Computed values

vdW-DF-cx predicts that monoclinic ordered W0.25Mo0.75S2 [No. 8] (+2% strain along the [010] axis, no transverse cell relaxation) has a calculated energy band gap of 0.8 eV.
PBEsol gives hexagonal ordered WGe0.5Si0.5 [No. 187] an incompressibility of 224 GPa.
PBE predicts that trigonal In1 Te3 Zr2 [No. 164] has a volumetric mass density of 6.479 g/cm^3, a mean nearest-neighbour distance of 3.004 Å, an a-axis lattice constant of 4.233 Å, a c lattice constant of 11.23 Å and an avg. 1NN shell distance (Te site) of 2.944 Å.
GFN1-xTB (tight binding) predicts that hexagonal ordered Si0.5Ge0.5 [No. 194] has an incompressibility of 104 GPa.